Formula; Symmetry; Case; Theory; Remark; Photon energy at which absorption reaches 1 per μm [eV]
CLa2N4; R-3m, #166; -; r²SCAN+rVV10 with independent particles and HSE06's gap, where absorption reaches 1 per μm; by direct transitions alone, 0.73 eV above the indirect gap; 2.49
BiInSe2I; R3m; gap: HSE06, wavelength: 589, thickness: 500; r²SCAN+rVV10 with independent particles and HSE06's gap, where absorption reaches 1 per μm; -; 1.49
BiSeI; Pnma; -; r²SCAN+rVV10 with independent particles and r²SCAN+rVV10's gap, where absorption reaches 1 per μm; by direct transitions alone, 0.07 eV above the indirect gap; 1.88
chalcopyrite GaAs0.5P0.5; I-42d, #122; -; r²SCAN with independent particles and r²SCAN's gap, where absorption reaches 1 per μm; -; 1.72
hexagonal Ge2Sb2Te5; P-3m1; -; r²SCAN+D4 with independent particles and r²SCAN+D4's gap, where absorption reaches 1 per μm; -; 0.46
Ca2NH; R-3m; gap: HSE06, wavelength: 589, thickness: 500; r²SCAN with independent particles and HSE06's gap, where absorption reaches 1 per μm; -; 3.23
Ag2Te3; C2, #5; gap: HSE06, wavelength: 2000, thickness: 500; r²SCAN+rVV10 with independent particles and HSE06's gap, where absorption reaches 1 per μm; by direct transitions alone, 0.26 eV above the indirect gap; 1.19
Ba2O6SnZr; Fm-3m, #225; -; an independent-particle absorption spectrum (r²SCAN, shifted to G0W0's gap); by direct transitions alone, 0.45 eV above the indirect gap; 6.84
BaAl2Se4; Cccm; gap: G0W0, wavelength: 230, thickness: 500; r²SCAN with independent particles and G0W0's gap, where absorption reaches 1 per μm; by direct transitions alone, 0.31 eV above the indirect gap; 5.12
LiMg2N4Tc; Pc, #7; -; r²SCAN with independent particles and HSE06's gap, where absorption reaches 1 per μm; by direct transitions alone, 0.11 eV above the indirect gap; 3.26
AgCl6Cs2Sc; Fm-3m, #225; -; r²SCAN+rVV10 with independent particles and HSE06's gap, where absorption reaches 1 per μm; -; 4.91
Br6InRbZr; R3, #146; -; r²SCAN+rVV10 with independent particles and HSE06's gap, where absorption reaches 1 per μm; by direct transitions alone, 0.18 eV above the indirect gap; 3.40
As3S6Sb; Pc, #7; gap: HSE06, wavelength: 589, thickness: 500; r²SCAN+rVV10 with independent particles and HSE06's gap, where absorption reaches 1 per μm; by direct transitions alone, 0.14 eV above the indirect gap; 2.70
AlMg4NaP4; C2/m, #12; gap: HSE06, wavelength: 450, thickness: 500; r²SCAN with independent particles and HSE06's gap, where absorption reaches 1 per μm; 0.37 eV above the gap; 1.84
KNaPdTe2; Cmc21, #36; gap: own, wavelength: 2000, thickness: 500; r²SCAN with independent particles and r²SCAN's gap, where absorption reaches 1 per μm; by direct transitions alone, 0.44 eV above the indirect gap; 1.36
Ag3KO2; Fd-3m, #227; -; r²SCAN with independent particles and HSE06's gap, where absorption reaches 1 per μm; -; 1.57